Calculated properties

* NaAgF$_{2}$ (P6$_{3}$/mmc): PBEsol imaginary part of the refractive index at 193 nm 0.701
* Rb$_{2}$TiF$_{6}$ (Fm$\bar{3}$m): PBEsol (remark: doubtful: two programs disagree under PBEsol) imaginary part of the refractive index at 193 nm 0.408